Computed values

At the DFT (r2SCAN) level, ThCe$_2$Ca$_3$N$_6$ (C2/m) shows a shear modulus of 73.5 GPa, a Young's modulus of 186 GPa, a Poisson ratio of 0.26, a density of 6.16 g/cm³, a hydrostatic bulk modulus of 129 GPa and a universal anisotropy index of 0.31.
At the DFT (r2SCAN) level, ZnGa3Al2 (P-1) shows an interband ε2 (0.5 eV) of 153, an interband ε2 (0.75 eV) of 120, an interband ε2 (1 eV) of 70, an interband ε2 (1.25 eV) of 45, an interband ε2 (1.5 eV) of 35 and an interband ε2 (2 eV) of 34.